DFT results

the gas-phase addition WOF4 + HF → W(OH)F5 by transition-state theory with Eckart tunneling on ωB97M-V//ωB97X-D3(BJ) (ωB97X-V for some structures) (remark: not checked against measurements; may be far slower at low pressure) -> log10 of the high-pressure-limit rate constant (cm³ molecule⁻¹ s⁻¹) at 100 °C -21.6, log10 of the high-pressure-limit rate constant (cm³ molecule⁻¹ s⁻¹) at 200 °C -19.8, log10 of the high-pressure-limit rate constant (cm³ molecule⁻¹ s⁻¹) at 300 °C -18.6, log10 of the high-pressure-limit rate constant (cm³ molecule⁻¹ s⁻¹) at 400 °C -17.8